1. a-InGaZnO4 (6.9 OH/nm²), surface Ga atom (bonded to 4 O, and to N of the adsorbate; 2.6 Å below the adsorbate-free surface's top heavy atom) beside intact adsorbed N2H4, θ = 0.86 nm⁻²: r2SCAN ΔSCF on r2SCAN+rVV10 geometries (remark: its lab check passed, but had no case like this; one small patch, and a learned potential made the glass; the surface is metastable, as it has a lower form; its calibration, in a metal, may not carry over) Ga 2p3/2 BE (vs. E_vac of the adsorbate-free surface, one-point calibration to experiment) 1121.99 eV
2. α-cristobalite SiO2(101) with 4.9 NH2 per nm², gain peak (mostly the symmetric C-H stretch of CH3 bonded to Si) in the infrared difference spectrum (after less before, reacting groups only, field normal to the surface, 20 cm-1 line width) of the step N-H* + SiMe3(NMe2) → N-SiMe3* + HNMe2, 1.6 nm² cell: r2SCAN+rVV10 (remark: such values missed their lab check in r2SCAN+rVV10; one of several forms of this termination; the product may have lower forms) harm. freq. 3011 cm-1